Simulation summary

Task: estimate the rev-vdW-DF2 result for CH2OH adsorbed on Ir(211) precovered with 1.6 acac per nm² (1.82 nm² cell, acac: acetylacetonate) (remark: the layer has a lower arrangement that the search missed; the search may have missed a lower arrangement of the layer).
Answer: net Bader charge on the adsorbate -0.08 e, work function change on adsorption -0.11 eV and highest harmonic wavenumber of the adsorbate 3383 cm-1

Q: What does rev-vdW-DF2 give for Mo((CH3)3CN)2Cl2 adsorbed on Mo(110) precovered with 11.4 O per nm² (slab area 1.75 × 10⁻¹⁴ cm² per cell) (remark: the layer rearranges into a higher form than its reference, and a lower one may exist; it may split as it lands; the layer has a lower arrangement that the search missed)?
A: The net Bader charge on the adsorbate is -1.20 e, the work function change on adsorption is -1.01 eV and the highest harmonic wavenumber of the adsorbate is 3103 cm-1.